Relaxed structures from a DFT study of the reaction SiH4(g) + Cl* → SiH3* + HCl(g) (exchange with a surface group; the two bonds swap partners) at a surface Si atom on Cl-covered Si(111)

They can include metastable forms, forms that only their symmetry keeps from distorting, and reference structures, such as a clean host or a free molecule. Many lattices were held, and may come from another functional. Learned potentials proposed many of the starting structures, and made any amorphous part.

A slab (9 Cl, 13 H and 73 Si atoms), relaxed in r2SCAN+rVV10 with the first 27 atoms held:
95
Lattice="11.5311 0 0 -5.7655 9.9862 0 0 0 30" pbc="T T F"
H 0 0 6
H 3.844 0 6
H 7.687 0 6
H -1.922 3.329 6
H 1.922 3.329 6
H 5.765 3.329 6
H -3.844 6.657 6
H 0 6.657 6
H 3.844 6.657 6
Si 0 0 7.49
Si 3.844 0 7.49
Si 7.687 0 7.49
Si -1.922 3.329 7.49
Si 1.922 3.329 7.49
Si 5.765 3.329 7.49
Si -3.844 6.657 7.49
Si 0 6.657 7.49
Si 3.844 6.657 7.49
Si 0 2.219 8.275
Si 3.844 2.219 8.275
Si 7.687 2.219 8.275
Si -1.922 5.548 8.275
Si 1.922 5.548 8.275
Si 5.766 5.548 8.275
Si -3.844 8.877 8.275
Si 0 8.877 8.275
Si 3.844 8.877 8.275
Si 0 2.219 10.622
Si 3.844 2.218 10.622
Si 7.688 2.219 10.622
Si -1.921 5.547 10.623
Si 1.923 5.547 10.623
Si 5.766 5.548 10.622
Si -3.843 8.876 10.622
Si 0.001 8.876 10.623
Si 3.845 8.876 10.622
Si 1.922 1.108 11.406
Si 5.767 1.109 11.405
Si 9.611 1.109 11.406
Si 0.001 4.437 11.406
Si 3.845 4.437 11.406
Si 7.689 4.438 11.406
Si -1.921 7.766 11.406
Si 1.924 7.766 11.406
Si 5.767 7.767 11.407
Si 1.923 1.107 13.757
Si 5.768 1.108 13.756
Si 9.612 1.108 13.758
Si 0.003 4.436 13.757
Si 3.846 4.436 13.757
Si 7.69 4.437 13.757
Si -1.919 7.765 13.757
Si 1.925 7.765 13.756
Si 5.768 7.766 13.759
Si -1.919 3.327 14.542
Si 1.925 3.326 14.541
Si 5.769 3.326 14.541
Si -3.84 6.655 14.542
Si 0.004 6.655 14.541
Si 3.847 6.654 14.541
Si -5.763 9.984 14.546
Si -1.919 9.984 14.539
Si 1.925 9.984 14.539
Si -1.92 3.327 16.897
Si 1.925 3.327 16.896
Si 5.768 3.326 16.895
Si -3.84 6.655 16.897
Si 0.003 6.655 16.894
Si 3.846 6.654 16.895
Si -5.762 9.983 16.901
Si -1.919 9.984 16.893
Si 1.925 9.984 16.892
Si 0.003 2.218 17.666
Si 3.847 2.216 17.663
Si 7.69 2.215 17.662
Si -1.918 5.546 17.666
Si 1.924 5.545 17.664
Si 5.769 5.545 17.662
Si -3.838 8.874 17.667
Si 0.004 8.874 17.659
Si 3.845 8.872 17.665
Cl 0.002 2.221 19.726
Cl 3.846 2.211 19.723
Cl 7.685 2.212 19.722
Cl 1.915 5.548 19.725
Cl 5.766 5.542 19.723
Cl -1.913 5.551 19.727
Cl -3.825 8.866 19.728
Cl 0.007 8.873 19.719
Cl 3.835 8.868 19.725
H 0.011 5.5 22.506
H 1.206 7.602 22.466
H -1.208 7.584 22.629
Si 0.036 6.886 23.024
H 0.139 6.86 24.501

A slab (9 Cl, 13 H and 73 Si atoms), relaxed in r2SCAN+rVV10 with the first 27 atoms held:
95
Lattice="11.5311 0 0 -5.7655 9.9862 0 0 0 30" pbc="T T F"
H 0 0 6
H 3.844 0 6
H 7.687 0 6
H -1.922 3.329 6
H 1.922 3.329 6
H 5.765 3.329 6
H -3.844 6.657 6
H 0 6.657 6
H 3.844 6.657 6
Si 0 0 7.49
Si 3.844 0 7.49
Si 7.687 0 7.49
Si -1.922 3.329 7.49
Si 1.922 3.329 7.49
Si 5.765 3.329 7.49
Si -3.844 6.657 7.49
Si 0 6.657 7.49
Si 3.844 6.657 7.49
Si 0 2.219 8.275
Si 3.844 2.219 8.275
Si 7.687 2.219 8.275
Si -1.922 5.548 8.275
Si 1.922 5.548 8.275
Si 5.766 5.548 8.275
Si -3.844 8.877 8.275
Si 0 8.877 8.275
Si 3.844 8.877 8.275
Si -0.002 2.222 10.622
Si 3.842 2.218 10.622
Si 7.687 2.219 10.62
Si -1.921 5.548 10.623
Si 1.922 5.547 10.623
Si 5.763 5.545 10.622
Si -3.844 8.876 10.625
Si 0.004 8.876 10.622
Si 3.845 8.876 10.622
Si 1.919 1.111 11.407
Si 5.766 1.109 11.404
Si 9.609 1.109 11.404
Si 0.001 4.44 11.41
Si 3.842 4.435 11.41
Si 7.688 4.437 11.403
Si -1.917 7.767 11.406
Si 1.926 7.765 11.41
Si 5.765 7.762 11.406
Si 1.913 1.114 13.758
Si 5.766 1.109 13.754
Si 9.609 1.108 13.754
Si 0 4.444 13.763
Si 3.836 4.431 13.762
Si 7.688 4.436 13.754
Si -1.909 7.768 13.757
Si 1.929 7.762 13.763
Si 5.763 7.754 13.757
Si 3.838 0.005 14.528
Si -1.92 3.327 14.538
Si 5.765 3.327 14.538
Si -3.832 6.658 14.527
Si 1.923 9.984 14.538
Si 5.763 9.972 14.53
Si 1.912 3.329 14.562
Si 3.845 6.645 14.559
Si 0.009 6.66 14.563
Si 3.837 0.006 16.877
Si -1.92 3.327 16.892
Si 5.765 3.325 16.892
Si 1.908 3.354 16.922
Si 0.033 6.648 16.925
Si 3.824 6.63 16.918
Si -3.825 6.658 16.875
Si 1.921 9.981 16.892
Si 5.761 9.969 16.878
Si 3.831 2.226 17.649
Si 5.788 5.551 17.639
Si -0.007 2.194 17.651
Si 7.688 2.215 17.656
Si -1.904 5.548 17.657
Si -3.842 8.874 17.651
Si -0.013 8.887 17.653
Si 3.84 8.857 17.654
Si 1.926 5.543 17.798
Cl -0.082 2.075 19.708
Cl 7.686 2.219 19.723
Cl 3.805 2.262 19.72
Cl -1.868 5.544 19.724
Cl 5.923 5.568 19.704
Cl 3.808 8.815 19.72
Cl -3.841 8.874 19.712
Cl -0.074 9.005 19.712
Si 1.929 5.535 20.171
H 1.071 4.426 20.633
H 3.316 5.347 20.639
H 1.398 6.829 20.643
H 5.773 3.442 21.446
Cl 5.624 3.441 22.72

A slab (9 Cl, 13 H and 73 Si atoms), relaxed in r2SCAN+rVV10 with the first 27 atoms held:
95
Lattice="11.5311 0 0 -5.7655 9.9862 0 0 0 30" pbc="T T F"
H 0 0 6
H 3.844 0 6
H 7.687 0 6
H -1.922 3.329 6
H 1.922 3.329 6
H 5.765 3.329 6
H -3.844 6.657 6
H 0 6.657 6
H 3.844 6.657 6
Si 0 0 7.49
Si 3.844 0 7.49
Si 7.687 0 7.49
Si -1.922 3.329 7.49
Si 1.922 3.329 7.49
Si 5.765 3.329 7.49
Si -3.844 6.657 7.49
Si 0 6.657 7.49
Si 3.844 6.657 7.49
Si 0 2.219 8.275
Si 3.844 2.219 8.275
Si 7.687 2.219 8.275
Si -1.922 5.548 8.275
Si 1.922 5.548 8.275
Si 5.766 5.548 8.275
Si -3.844 8.877 8.275
Si 0 8.877 8.275
Si 3.844 8.877 8.275
Si 0.001 2.218 10.621
Si 3.844 2.219 10.622
Si 7.688 2.219 10.622
Si -1.921 5.546 10.622
Si 1.923 5.547 10.623
Si 5.766 5.547 10.622
Si -3.843 8.875 10.622
Si 0.001 8.876 10.622
Si 3.845 8.876 10.622
Si 1.922 1.108 11.405
Si 5.767 1.109 11.406
Si 9.611 1.109 11.405
Si 0.002 4.436 11.405
Si 3.845 4.437 11.406
Si 7.688 4.437 11.406
Si -1.921 7.765 11.405
Si 1.924 7.766 11.406
Si 5.767 7.766 11.406
Si 1.924 1.107 13.755
Si 5.768 1.107 13.756
Si 9.614 1.107 13.756
Si 0.003 4.435 13.755
Si 3.847 4.435 13.757
Si 7.69 4.435 13.757
Si -1.919 7.764 13.755
Si 1.926 7.764 13.755
Si 5.768 7.764 13.756
Si -1.918 3.326 14.54
Si 1.926 3.326 14.541
Si 5.769 3.325 14.543
Si -3.841 6.654 14.54
Si 0.004 6.654 14.537
Si 3.847 6.654 14.54
Si -5.762 9.983 14.541
Si -1.919 9.983 14.538
Si 1.926 9.984 14.538
Si -1.919 3.325 16.894
Si 1.925 3.327 16.895
Si 5.769 3.326 16.898
Si -3.842 6.654 16.893
Si 0.003 6.654 16.888
Si 3.845 6.654 16.894
Si -5.762 9.982 16.896
Si -1.92 9.984 16.89
Si 1.925 9.984 16.891
Si 0.004 2.216 17.662
Si 3.846 2.215 17.663
Si 7.691 2.215 17.663
Si -1.919 5.545 17.659
Si 1.923 5.546 17.663
Si 5.768 5.546 17.665
Si -3.839 8.872 17.663
Si 0.003 8.874 17.652
Si 3.846 8.872 17.662
Cl 0.003 2.216 19.723
Cl 3.844 2.206 19.724
Cl 7.693 2.212 19.724
Cl -1.918 5.551 19.719
Cl 1.909 5.554 19.724
Cl 5.768 5.551 19.726
Cl -3.826 8.867 19.724
Cl 0.002 8.871 19.712
Cl 3.841 8.869 19.722
H -1.376 7.568 22.447
H -0.141 5.487 22.47
H 1.047 7.594 22.455
Si -0.159 6.888 22.95
H -0.161 6.9 24.431

A slab (9 Cl, 13 H and 73 Si atoms), relaxed in r2SCAN+rVV10 with the first 27 atoms held:
95
Lattice="11.5311 0 0 -5.7655 9.9862 0 0 0 30" pbc="T T F"
H 0 0 6
H 3.844 0 6
H 7.687 0 6
H -1.922 3.329 6
H 1.922 3.329 6
H 5.765 3.329 6
H -3.844 6.657 6
H 0 6.657 6
H 3.844 6.657 6
Si 0 0 7.49
Si 3.844 0 7.49
Si 7.687 0 7.49
Si -1.922 3.329 7.49
Si 1.922 3.329 7.49
Si 5.765 3.329 7.49
Si -3.844 6.657 7.49
Si 0 6.657 7.49
Si 3.844 6.657 7.49
Si 0 2.219 8.275
Si 3.844 2.219 8.275
Si 7.687 2.219 8.275
Si -1.922 5.548 8.275
Si 1.922 5.548 8.275
Si 5.766 5.548 8.275
Si -3.844 8.877 8.275
Si 0 8.877 8.275
Si 3.844 8.877 8.275
Si 0.001 2.218 10.622
Si 3.844 2.219 10.622
Si 7.688 2.219 10.622
Si -1.922 5.548 10.623
Si 1.922 5.547 10.623
Si 5.766 5.548 10.622
Si -3.844 8.877 10.622
Si 0 8.877 10.623
Si 3.844 8.876 10.622
Si 1.923 1.109 11.407
Si 5.767 1.11 11.407
Si 9.611 1.108 11.406
Si 0.001 4.437 11.406
Si 3.845 4.438 11.406
Si 7.688 4.437 11.406
Si -1.922 7.767 11.406
Si 1.923 7.767 11.406
Si 5.767 7.767 11.406
Si 1.924 1.108 13.758
Si 5.767 1.109 13.758
Si 9.611 1.107 13.757
Si 0 4.436 13.756
Si 3.845 4.437 13.757
Si 7.688 4.437 13.758
Si -1.921 7.767 13.757
Si 1.924 7.766 13.756
Si 5.768 7.766 13.757
Si 3.846 -0.001 14.544
Si -1.921 3.326 14.541
Si 1.923 3.328 14.54
Si 5.767 3.327 14.544
Si -3.841 6.656 14.542
Si 0.001 6.656 14.538
Si 3.846 6.656 14.54
Si -5.763 9.985 14.543
Si 1.924 9.985 14.542
Si 3.846 -0.001 16.898
Si -1.921 3.326 16.894
Si 1.924 3.327 16.894
Si 5.768 3.328 16.899
Si -3.841 6.656 16.897
Si 0.001 6.656 16.891
Si 3.847 6.656 16.894
Si -5.764 9.984 16.896
Si 1.923 9.984 16.896
Si 0.001 2.218 17.662
Si 3.845 2.219 17.667
Si 7.69 2.216 17.666
Si -1.918 5.545 17.662
Si 1.924 5.547 17.656
Si 5.768 5.547 17.666
Si -3.841 8.875 17.666
Si 0.003 8.873 17.664
Si 3.845 8.874 17.663
Cl 0.009 2.225 19.722
Cl 3.842 2.228 19.727
Cl 7.695 2.216 19.727
Cl -1.904 5.543 19.722
Cl 5.769 5.549 19.726
Cl 1.923 5.562 19.719
Cl -3.838 8.873 19.726
Cl 0.008 8.865 19.724
Cl 3.844 8.872 19.723
H -0.133 4.505 22.339
H 1.86 3.134 22.41
H 2 5.497 22.909
Si 1.159 4.282 23.03
H 0.91 3.996 24.462

A slab (8 Cl, 12 H and 73 Si atoms), relaxed in r2SCAN+rVV10 with the first 27 atoms held:
93
Lattice="11.5311 0 0 -5.7655 9.9862 0 0 0 30" pbc="T T F"
H 0 0 6
H 3.844 0 6
H 7.687 0 6
H -1.922 3.329 6
H 1.922 3.329 6
H 5.765 3.329 6
H -3.844 6.657 6
H 0 6.657 6
H 3.844 6.657 6
Si 0 0 7.49
Si 3.844 0 7.49
Si 7.687 0 7.49
Si -1.922 3.329 7.49
Si 1.922 3.329 7.49
Si 5.765 3.329 7.49
Si -3.844 6.657 7.49
Si 0 6.657 7.49
Si 3.844 6.657 7.49
Si 0 2.219 8.275
Si 3.844 2.219 8.275
Si 7.687 2.219 8.275
Si -1.922 5.548 8.275
Si 1.922 5.548 8.275
Si 5.766 5.548 8.275
Si -3.844 8.877 8.275
Si 0 8.877 8.275
Si 3.844 8.877 8.275
Si 0 2.219 10.621
Si 3.845 2.215 10.622
Si 7.689 2.217 10.62
Si -1.92 5.547 10.623
Si 1.925 5.545 10.622
Si 5.766 5.543 10.622
Si -3.841 8.875 10.625
Si 0.005 8.874 10.622
Si 3.848 8.874 10.622
Si 1.921 1.109 11.405
Si 5.768 1.107 11.402
Si 9.611 1.107 11.403
Si 0.002 4.439 11.41
Si 3.845 4.433 11.409
Si 7.69 4.435 11.402
Si -1.915 7.766 11.405
Si 1.928 7.763 11.408
Si 5.767 7.76 11.405
Si 1.917 1.115 13.756
Si 5.77 1.108 13.751
Si 9.611 1.106 13.752
Si 0.002 4.442 13.763
Si 3.839 4.431 13.761
Si 7.691 4.434 13.753
Si -1.907 7.769 13.755
Si 1.933 7.761 13.76
Si 5.768 7.754 13.756
Si 3.841 0.006 14.526
Si -1.918 3.325 14.537
Si 5.768 3.326 14.537
Si -3.829 6.656 14.527
Si 1.926 9.982 14.535
Si 5.767 9.973 14.526
Si 1.915 3.329 14.559
Si 3.849 6.643 14.558
Si 0.012 6.661 14.558
Si 3.841 0.009 16.875
Si -1.918 3.324 16.892
Si 5.771 3.323 16.891
Si 1.913 3.353 16.919
Si 0.035 6.648 16.918
Si 3.833 6.628 16.918
Si -3.822 6.655 16.876
Si 1.927 9.98 16.889
Si 5.767 9.968 16.874
Si -0.002 2.193 17.647
Si 5.795 5.547 17.646
Si -3.835 8.872 17.647
Si -0.009 8.887 17.646
Si 3.846 8.855 17.65
Si 3.836 2.228 17.652
Si 7.692 2.212 17.659
Si -1.899 5.546 17.652
Si 1.929 5.544 17.788
Cl -0.072 2.071 19.706
Cl 7.69 2.213 19.721
Cl 3.809 2.268 19.721
Cl 5.931 5.547 19.706
Cl -1.848 5.552 19.72
Cl 3.821 8.817 19.718
Cl -3.836 8.873 19.709
Cl -0.074 9.001 19.706
Si 1.931 5.539 20.159
H 1.074 4.435 20.63
H 3.317 5.348 20.629
H 1.406 6.834 20.636
